DFT results

We ran r²SCAN on KTiON (No. 24) and found that its density is 2.92 g/cm³ and its cohesive energy is 5.29 eV/atom.
When Cs₂Se₂ (No. 71) is calculated with r²SCAN+rVV10, the density is 3.74 g/cm³ and the cohesive energy is 2.88 eV/atom.
When In₁₇RuNbMo₂O₃₆ (No. 1) is calculated with r²SCAN, the density is 6.91 g/cm³ and the cohesive energy is 4.79 eV/atom.
When CaTa₂O₆ (No. 60) is calculated with r²SCAN, the density is 7.28 g/cm³, the energy above competing phases is 24 meV/atom and the cohesive energy is 7.13 eV/atom.
We ran r²SCAN on Ti₆Fe₅In₂ (No. 166) and found that its density is 6.65 g/cm³, its energy above competing phases is 118 meV/atom, its cohesive energy is 4.44 eV/atom and its states at Fermi level is 0.62 per eV per atom.
We ran r²SCAN+U on CdMn₃Si₂O₈ (No. 31) and found that its density is 4.54 g/cm³ and its energy above competing phases is 0 meV/atom.
We ran r²SCAN on HfHgB (P-3m1) and found that its density is 13.80 g/cm³, its energy above competing phases is 0 meV/atom, its cohesive energy is 4.92 eV/atom and its states at Fermi level is 0.19 per eV per atom.
We ran r²SCAN on SrZn2Ga2N4 (P4/m) and found that its density is 6.11 g/cm³, its energy above competing phases is 26 meV/atom and its cohesive energy is 3.79 eV/atom.